Calculated properties

thermal ALD of Ru on Ru(0001) from Ru(CH2CHCHCH2)(PhEt), then O2 (doses: 10 Pa for 2 s then 100 Pa for 10 s, with 5 s purges, PhEt: ethylbenzene) was studied in a mean-field microkinetic model on r2SCAN+rVV10//rev-vdW-DF2 (worse than guessing on published processes) (remark: this model missed its lab check; the precursor already loosens a ligand as it lands; the model has no sink for the precursor's carbon, so any that stays limits growth; self-limited growth), where its net Ru growth per cycle (400 °C) equals 2.5 atoms/nm².